Simulation summary

1. ordered Mg₀.₅Cd₀.₅Cl₂, 2D sheet: vdW-DF IP 8.02 eV
2. gallium(II) telluride, 2D sheet: PBE0@PBE IP 6.04 eV